Calculated properties

crystal & symmetry & functional & energy given off in reacting with ice [eV per molecule] \\
\hline
niobium oxyphosphate & C2/c & r²SCAN & 0.00 \\